scalar-relativistic CCSD(T) predicts that a single gas-phase pair of neutral Ga and Ba atoms (lowest electronic state found, head-on collision, by centre-of-mass energy) (remark: not checked against measurements) has an internuclear separation at closest approach for E = 1000 eV of 0.660 Å and an internuclear separation at closest approach for E = 3000 eV of 0.4677 Å.